First-principles data

Task: estimate the r2SCAN+rVV10 result for a surface Pt atom (bonded to H and 9 Pt; 0.1 Å above the adsorbate-free surface's top heavy atom; one of 3 alike) beside the adsorbed product of the step H2O → OH* + H* (H2O dissociates at a bond to H) on bare Pt(111) (coverage 0.94 per nm²) (remark: the program warned about the relaxation's electronic state; the product may have lower forms).
Answer: bond length Pt-H 1.84 Å, shortest bond length Pt-Pt 2.72 Å and longest bond length Pt-Pt 2.86 Å